With r2SCANh, we obtain for CdB<sub>2</sub>O<sub>4</sub> (Aea2) a formation energy from the elements of -2.24 eV atom⁻¹.
With DFT-r2SCAN, we obtain for Rb<sub>2</sub>SnTe<sub>3</sub> (C2/m) an atomic volume of 45.6 Å³/atom.
Calculations on CaMnAs (P4/nmm) with DFT-PBE yield a magnetization M of 0.00 Bohr magnetons per atom.
With DFT-r2SCAN, we obtain for Mn2RuPd4Pt5 (Cmmm) a crystal density of 14.90 g cm⁻³, a formation energy with respect to competing phases of 46 meV per atom, an E<sub>coh</sub> per atom of 5.08 eV atom⁻¹ and a density of states at the Fermi level of 0.66 per eV per atom.
Calculations on LiAlO2 (P63mc) with DFT-r2SCAN yield a shear modulus of 63 GPa and a Young's modulus of 165 GPa.
With DFT-HSE06, we obtain for FeF<sub>3</sub> (Im-3) a formation energy from the elements of -2.69 eV atom⁻¹. When FeF3 (trigonal, R-3c) is measured, the formation enthalpy is -1042 kJ/mol.
Calculations on LiGeBO<sub>4</sub> (I-4) with DFT-HSE06 yield a computed energy gap of 6.72 eV.
Calculations on CONBr (Cmc2<sub>1</sub>) with HSE06+D3 yield an atomic volume of 19.3 Å³/atom.
With DFT-PBE, we obtain for Cs<sub>5</sub>Ag<sub>2</sub>F<sub>8</sub> (Immm) an atomic volume of 27.1 Å³/atom.
Calculations on BaCa<sub>2</sub>As<sub>2</sub> (P-3m1) with r2SCAN+rVV10 yield a formation energy from the elements of -1.42 eV atom⁻¹.
With DFT-r2SCAN, we obtain for V<sub>3</sub>Os (Fm-3m) an atomic volume of 13.2 Å³/atom.
Calculations on Mg<sub>2</sub>Ir<sub>3</sub>Ga (P-3m1) with DFT-r2SCAN yield a magnetization M of 0.00 Bohr magnetons per atom.
Calculations on LiAg2SO4 (I4/mmm) with r2SCAN+D4 yield a crystal density of 5.13 g cm⁻³ and a formation energy with respect to competing phases of 146 meV per atom.
Calculations on MnSn<sub>2</sub>F<sub>6</sub> (P2<sub>1</sub>/c) (element: Mn) with PBEsol+U+V yield a mean U_LR of 6.26 eV, an average metal–ligand intersite Hubbard V from linear response of 1.07 eV and a d character of the VBM (PBEsol+U+V) of 6 %.
With DFT-r2SCAN, we obtain for NaGdIrH<sub>6</sub> (F-43m) (remark: the magnetic order is undecided) a largest atom-resolved magnetic moment of 6.88 μ_B, a saturation magnetization of 0.00 T, an absolute value of the spin polarization at E<sub>F</sub> of 0.0 % and a magnetic energy difference ΔE = E<sub>other</sub> − E<sub>FM</sub> (lowest-energy other order) of -4 meV per magnetic atom.
With DFT-HSE06, we obtain for Tl<sub>2</sub>Cd<sub>3</sub>PoTe<sub>3</sub> (P2<sub>1</sub>/m) a computed energy gap of 0.90 eV.
Calculations on Ba2TaMoO6 (P63/mmc) with DFT-r2SCAN yield a crystal density of 7.68 g cm⁻³ and an E<sub>coh</sub> per atom of 6.44 eV atom⁻¹.
Calculations on AlAsO<sub>4</sub> (Pnc2) with DFT-r2SCAN yield a formation energy from the elements of -2.12 eV atom⁻¹. Measurements on AlAsO4 (P3121) find a formation enthalpy of -1431.1 kJ/mol, or -2.4721 eV/atom (298.15 K).
Calculations on CaCrP (P4/nmm) with r2SCAN+rVV10 yield an atomic volume of 19.0 Å³/atom.
With DFT-r2SCAN, we obtain for Ba<sub>2</sub>CuNbO<sub>6</sub> (Fm-3m) a crystal density of 6.68 g cm⁻³, a formation energy with respect to competing phases of 39 meV per atom and an E<sub>coh</sub> per atom of 5.68 eV atom⁻¹.
With DD-r2SCANH with spin-orbit coupling, we obtain for BaMg<sub>5</sub>Sb<sub>4</sub> (P-3m1) an excess of the smallest direct bandgap over the fundamental bandgap at the DD-r2SCANH level of 0.87 eV.
With r2SCAN+U, we obtain for orthoferrite SmFeO3 (Pnma) (remark: 4f moments left out) a largest atom-resolved magnetic moment of 3.93 μ_B, a saturation magnetization of 0.00 T and a magnetic energy difference ΔE = E<sub>other</sub> − E<sub>FM</sub> (lowest-energy other order) of -218 meV per magnetic atom. In the lab, SmFeO3 (Pnma) shows a saturation magnetisation of 0.00842 T (orthoferrite, weak net moment of canted antiferromagnet).
Calculations on MnWI<sub>6</sub> (R-3) with r2SCAN+U+rVV10 yield a formation energy from the elements of -0.34 eV atom⁻¹.
With DFT-PBE, we obtain for Ni<sub>3</sub>O<sub>2</sub>(PO<sub>4</sub>) (P-3m1) a largest atom-resolved magnetic moment of 1.53 μ_B, a saturation magnetization of 0.01 T, an absolute value of the spin polarization at E<sub>F</sub> of 4 % and a magnetic energy difference ΔE = E<sub>other</sub> − E<sub>FM</sub> (lowest-energy other order) of -152 meV per magnetic atom.